Computed values

formula & system & method & remark & result \\
\hline
(benzene)(1,3-cyclohexadiene)ruthenium adsorbed on hydroxylated monoclinic ZrO2(-111), with 4.5 bridging OH per nm² & coverage 0.75 per nm², intact & HSE06-D3//r2SCAN+rVV10 & not checked against measurements & adsorption energy (negative if bound) -1.17 eV \\
MoOBr₂ on Si-terminated Mo₃Si(110) & - & rev-vdW-DF2 & this method missed its lab check & adsorption energy E_ads (negative = bound) -4.20 eV; formation energy relative to Mo(s), HBr(g), H₂O(g) and H₂(g) -3.27 eV \\
HNMe2 adsorbed on α-cristobalite SiO2(101) with 2.4 OSiMe3 and 2.4 OH per nm² & coverage 0.61 per nm², intact & ωB97M-V//r2SCAN+rVV10 & not checked against measurements; distant slab atoms move, so it may depend on the cell's size; one of several forms of this termination & adsorption energy (negative if bound) -0.67 eV \\
BCl3 adsorbed on Si(100)-(2×1), with one H on each dimer atom & coverage 0.85 per nm², intact & ωB97M-V//r2SCAN+rVV10 & not checked against measurements & adsorption energy (negative if bound) -0.33 eV \\
adsorbed NH₃ on clean NiAl(110) & coverage 1.08 per nm², intact & rev-vdW-DF2 & the same calculation in r2SCAN+rVV10 missed its lab check & adsorption energy (negative if bound) -0.88 eV \\
adsorbed SiCl₄ on clean InAs(110) & coverage 0.64 per nm², intact & RPBE-D3//r2SCAN+rVV10 & the same calculation in r2SCAN+rVV10 missed its lab check; at best metastable, as a reacted form is lower in r2SCAN+rVV10 & adsorption energy (negative if bound) -0.39 eV \\
B₂H₆ on clean β-Ga₂O₃(010) & coverage 0.73 per nm², intact & ωB97M-V//r2SCAN+rVV10 & not checked against measurements; the surface is metastable, as it has a lower form; at best metastable, as a reacted form is lower in r2SCAN+rVV10 & adsorption energy (negative if bound) -0.67 eV \\
AlMe2Cl adsorbed on fluorinated bixbyite In2O3(111), with 3.4 bridging F per nm² & coverage 0.56 per nm², intact & RPBE-D3//r2SCAN+rVV10 & not checked against measurements; counts from the monomer, though the vapour can be largely dimers; at best metastable, as a reacted form is lower in r2SCAN+rVV10 & adsorption energy (negative if bound) -1.82 eV \\
O₃ on clean Ge(100)-p(2×2) with buckled dimers & coverage 0.78 per nm², intact & HSE06-D3//r2SCAN+rVV10 & the same calculation in r2SCAN+rVV10 missed its lab check; at best metastable, as a reacted form is lower in r2SCAN+rVV10 & adsorption energy (negative if bound) -3.66 eV \\
Ru(C6H6)(tmm) adsorbed on Ru(0001) & tmm: trimethylenemethane & RPBE//rev-vdW-DF2 & the same calculation in rev-vdW-DF2 missed its lab check & adsorption energy E_ads (negative = bound) 0.19 eV; formation energy w.r.t. Ru(s) + CH₄(g) + H₂(g) 13.58 eV \\
Hf centre with 4 N(CH₃)₂ groups adsorbed at the Hf/N-terminated (100) face of HfN & - & RPBE//rev-vdW-DF2 & the same calculation in rev-vdW-DF2 missed its lab check; the program warned about an electronic state & adsorption energy E_ads (negative = bound) -0.12 eV; formation energy relative to Hf(s), CH₄(g), NH₃(g) and H₂(g) 7.41 eV \\
BF₃ precursor or reactant on an unpassivated monoclinic HfO₂(-111) surface & coverage 0.76 per nm², intact & ωB97M-V//r2SCAN+rVV10 & not checked against measurements & adsorption energy (negative if bound) -2.62 eV \\
iPrOH adsorbed on bare RuAl(110) & coverage 1.00 per nm², intact & vdW-DF2 & the same calculation in r2SCAN+rVV10 missed its lab check & adsorption energy (negative if bound) -0.64 eV \\
CH₃NCH₂ on Mo(111) & - & optB88-vdW//rev-vdW-DF2 & the same calculation in rev-vdW-DF2 missed its lab check & adsorption energy E_ads (negative = bound) -2.28 eV; E_form (ref. CH₄(g), NH₃(g), H₂(g)) 0.76 eV \\
BHCl₂ on W(110) & - & rev-vdW-DF2 & this method missed its lab check & adsorption energy E_ads (negative = bound) -2.47 eV; E_form (ref. HCl(g), BH₃(g), H₂(g)) -4.25 eV \\
CHF₃ adsorbed on the β-Si₃N₄(0001) surface bearing 6.0 F and 6.0 NH groups per nm² & coverage 0.67 per nm², intact & rev-vdW-DF2//r2SCAN+rVV10 & not checked against measurements & adsorption energy (negative if bound) -0.22 eV \\
HI adsorbate on dimerized Si₀.₅Ge₀.₅(100), 2×1 reconstruction, every dimer atom carrying exactly one H & coverage 0.82 per nm², intact & RPBE-D3//r2SCAN+rVV10 & not checked against measurements; one random arrangement of the alloy & adsorption energy (negative if bound) -0.22 eV \\
GeMe4 adsorbed on hydroxylated α-Al2O3(0001), with 15.3 bridging OH per nm² & coverage 0.73 per nm², intact & RPBE-D3//r2SCAN+rVV10 & not checked against measurements & adsorption energy (negative if bound) -0.53 eV \\
HF adsorbed on Si-terminated TaSi2(10-12) & - & r2SCAN+rVV10//rev-vdW-DF2 & the same calculation in rev-vdW-DF2 missed its lab check & adsorption energy E_ads (negative = bound) -0.23 eV \\
SiHCl3 adsorbed on Si-terminated NbSi2(10-12) & - & r2SCAN+rVV10//rev-vdW-DF2 & the same calculation in rev-vdW-DF2 missed its lab check; some starts fell apart, so it may be short-lived & adsorption energy E_ads (negative = bound) -0.40 eV; E_form (ref. HCl(g), SiH₄(g), H₂(g)) -2.94 eV \\
Si2H6 adsorbed on Si-terminated ZrSi2(021) (axes c < a < b) & - & rev-vdW-DF2 & this method missed its lab check; a pose with a barely broken bond is lower; some starts fell apart, so it may be short-lived & adsorption energy E_ads (negative = bound) -0.55 eV; ΔE_form (ref. SiH₄(g) and H₂(g)) -0.44 eV \\
HfI₄ on the (100)-(2×1) face of diamond with one H per dimer atom & coverage 0.99 per nm², intact & RPBE-D3//r2SCAN+rVV10 & not checked against measurements & adsorption energy (negative if bound) -0.53 eV \\
HF adsorbate on an AlN(10-10) slab whose top Al each carry one F and whose top N each carry one H & coverage 1.08 per nm², intact & HSE06-D3//r2SCAN+rVV10 & not checked against measurements & adsorption energy (negative if bound) -0.47 eV \\
NF₃ on O-terminated TiN(111), with 1 ML O in the next-layer N sites and 1/3 of the O atoms capped by H & coverage 1.08 per nm², intact & r2SCAN+rVV10 & not checked against measurements; an idealized termination; at best metastable, as a reacted form is lower in r2SCAN+rVV10 & adsorption energy (negative if bound) -0.26 eV \\
Si2H6 adsorbed on Ni/Si-terminated NiSi(010) (axes b < a < c) & - & optB88-vdW//rev-vdW-DF2 & the same calculation in rev-vdW-DF2 missed its lab check & adsorption energy E_ads (negative = bound) -0.86 eV; ΔE_form (ref. SiH₄(g) and H₂(g)) -0.73 eV \\
adsorbed N₂H₄ on clean MgO(100) & coverage 0.71 per nm², intact & ωB97M-V//r2SCAN+rVV10 & - & adsorption energy (negative if bound) -0.89 eV \\
H2S adsorbed on bare Pt(111) & coverage 0.94 per nm², intact & vdW-DF2 & the same calculation in r2SCAN+rVV10 missed its lab check & adsorption energy (negative if bound) -0.70 eV \\
GaMe3 adsorbed on hydroxylated rutile SnO2(110), with 4.7 terminal OH and 4.7 bridging OH per nm² & coverage 0.78 per nm², intact & r2SCAN+rVV10 & not checked against measurements; depends on the slab's thickness & adsorption energy (negative if bound) -0.87 eV \\
HfBr₄/α-MoO₃(010) (clean surface) & coverage 0.77 per nm², intact & HSE06-D3//r2SCAN+rVV10 & not checked against measurements & adsorption energy (negative if bound) -0.72 eV \\
CH₃NCH₂ on Al/Ir-terminated IrAl(110) & - & r2SCAN+rVV10//rev-vdW-DF2 & the same calculation in rev-vdW-DF2 missed its lab check & adsorption energy E_ads (negative = bound) -1.86 eV; E_form (ref. CH₄(g), NH₃(g), H₂(g)) 1.63 eV \\
RhI₃ on Al/Rh-terminated RhAl(110) & - & r2SCAN+rVV10//rev-vdW-DF2 & the same calculation in rev-vdW-DF2 missed its lab check; some starts fell apart, so it may be short-lived & adsorption energy E_ads (negative = bound) -6.74 eV; formation energy w.r.t. Rh(s) + HI(g) + H₂(g) -5.61 eV \\
CO₂ adsorbed on freestanding monolayer h-BN & coverage 0.74 per nm², intact & rev-vdW-DF2//r2SCAN+rVV10 & not checked against measurements & adsorption energy (negative if bound) -0.15 eV \\